Simulation summary

1. CaBe₂As₂(112̄0) surface (P3̄m1, #164), 7.7 Å film: PBEsol E_surf 0.76 J m-2
2. BiScSTe2 (R3m), neutral Bi vacancy (site 1 of 2), 30-atom cell: PBE+D3(BJ) density of states within about 0.4 eV of the Fermi energy 0.260 states/eV per atom